DFT results

## PdCrCl6 (space group #5)
r2SCAN+U results
formation energy: -0.98 eV per atom

## KLi2Bi (space group #225)
r²SCAN results
formation energy: -0.55 eV per atom

## BaMg3Se4 (space group #164)
r²SCAN results
formation energy: -1.59 eV per atom

## NiAl3 (space group #225)
r²SCAN results
formation energy: -0.08 eV per atom
experimental value: NiAl3 (Pnma): formation enthalpy -150.6 kJ/mol, or -0.3902 eV/atom

## PbTiTeO6 (space group P312)
r²SCAN results
formation energy: -1.93 eV per atom

## C5H4OS2Br2 (space group #15)
r2SCAN+D4 results
formation energy: -0.12 eV per atom

## CsInBiSb (space group C2/m)
r2SCAN+rVV10 results
formation energy: -0.41 eV per atom

## BiSb3S6 (space group Pmc21)
r2SCAN+D4 results
formation energy: -0.35 eV per atom

## HoSeF (space group #129)
r²SCAN results
formation energy: -3.18 eV per atom

## RbLiSi2O5 (space group #29)
r²SCAN results
formation energy: -2.81 eV per atom

## LiCrTcO4 (space group Cmc21)
r2SCAN+U results
formation energy: -2.11 eV per atom

## Y2Pt3Ge3Si2 (space group #5)
r²SCAN results
formation energy: -0.89 eV per atom